DFT results

Crystal & Case & Method & Remark & E_a (from the adsorbed state) [eV] & E(TS) − E(separated reactants) [eV] & Reverse barrier height [eV] \\
\hline
OH-terminated SiO₂(101) (α-cristobalite, single silanols, 4.9 OH nm⁻²) & etch step (*O)3SiF + HF(g) → (*O)2SiF2 + *OH (HF breaking the Si-O back bond; biaxially strained by -2%), simulation cell of 1.57 nm² & HSE06-D3(BJ)//r²SCAN+rVV10 with a ωB97M-V cluster correction & r2SCAN+rVV10 missed its lab check on barriers; a lower path may exist & 1.73 & 1.10 & 0.89 \\